First-principles data

According to r2SCAN, the (100) surface of BaIrNiAs₂ [#119] (6.0 Å film) has an E_surf of 0.78 J m-2.
According to HSE06, F at the N position (F_N) in rock-salt YN (12.5% F) has a calculated widest gap in the density of states around EF of 0.869 eV and a calculated energy gap between occupied and unoccupied states of 0.000 eV. Experiment gives undoped YN (Fm-3m) a band gap of 1.5 eV.